Simulation summary

Ce₄US₁₀ in I4/m; DFT (r2SCAN); magnitude of the U spin magnetic moment with spin-orbit coupling 1.57 μB; net spin moment μS from a spin-orbit calculation 1.82 μB per formula unit